r2SCAN+rVV10 predicts that Co₂FeAl(110) on molybdenum trioxide (100) has a minimum interfacial distance of 1.82 angstrom and a dipole potential step across the interface of -1.74 eV. r2SCAN+rVV10 predicts that AuSn(101̄0) on potassium chloride (100), lattice match 2 has a minimum interfacial distance of 2.96 angstrom and a dipole potential step across the interface of 1.03 eV. r2SCAN+rVV10 gives titanium carbide (100) on indium oxide (100) a minimum interfacial distance of 1.36 angstrom. r2SCAN+rVV10 gives gold(111) on sodium phosphide (101̄0) a minimum interfacial distance of 2.56 angstrom and a dipole potential step across the interface of 2.81 eV. r2SCAN+rVV10 gives I4/mmm ZrH2(101) on R-3c InF3(01-12) a minimum interfacial distance of 2.13 angstrom and a dipole potential step across the interface of -0.315 eV. r2SCAN+rVV10 predicts that tantalum carbide (100) on strontium oxide (100) has a minimum interfacial distance of 1.99 angstrom and a dipole potential step across the interface of 2.18 eV. r2SCAN+rVV10 gives cubic carbon(111) on cubic gallium nitride (111)A, lattice match 2 a minimum interfacial distance of 1.62 angstrom. r2SCAN+rVV10 gives scandium antimonide (100) on magnesium oxide (100) a minimum interfacial distance of 2.39 angstrom and a dipole potential step across the interface of 2.08 eV. r2SCAN+rVV10 gives hexagonal lanthanum(0001) on boron arsenide (111)B, lattice match 2 a minimum interfacial distance of 3.08 angstrom. r2SCAN+rVV10 predicts that copper(110) on copper zinc silicon sulfide (010) has a minimum interfacial distance of 2.23 angstrom and a dipole potential step across the interface of -0.292 eV. r2SCAN+rVV10 predicts that Nb₃Pt(111) on cadmium fluoride (111) has a minimum interfacial distance of 2.07 angstrom and a dipole potential step across the interface of -0.912 eV. r2SCAN+rVV10 predicts that cubic tantalum nitride (100) on hexagonal boron nitride (0001) has a minimum interfacial distance of 2.77 angstrom and a dipole potential step across the interface of 0.979 eV. r2SCAN+rVV10 predicts that Fm-3m Pt(111) on Fm-3m PbF2(111), fit 2 has a minimum interfacial distance of 2.09 angstrom and a dipole potential step across the interface of 0.348 eV. r2SCAN+rVV10 gives I4/mmm MoSi2(001) on P63mc Al4SiC4(10-10) a minimum interfacial distance of 1.92 angstrom and a dipole potential step across the interface of 0.610 eV. r2SCAN+rVV10 gives Fm-3m Pt(100) on P4/nmm BiOBr(001) a minimum interfacial distance of 2.52 angstrom and a dipole potential step across the interface of 1.05 eV. r2SCAN+rVV10 gives platinum(100) on barium cerate (010) a minimum interfacial distance of 2.04 angstrom and a dipole potential step across the interface of 2.94 eV.